First-principles data

At the DFT-r2SCAN level, tetragonal Ti₂CN in I4₁/amd shows a H adsorption energy (r2SCAN) of 0.05 eV. According to DFT-r2SCAN, a (10-10)-oriented surface of CaCu5-type LaCu₅ in P6/mmm (slab: large) has a H adsorption energy (r2SCAN) of -0.79 eV, a *CH₃ adsorption energy ΔE from r2SCAN of 0.06 eV and a ΔE(H*) − ΔE(CH₃*) computed with r2SCAN of -0.85 eV. According to DFT-r2SCAN, a (061)-oriented surface of orthorhombic Pd₃Pb₃Bi₄ in Cmcm (slab: large) has a H adsorption energy (r2SCAN) of 0.19 eV. According to DFT-r2SCAN, the (0001) surface of Ni2SbTe2 in P63/mmc (slab: large) has a H adsorption energy (r2SCAN) of 0.72 eV.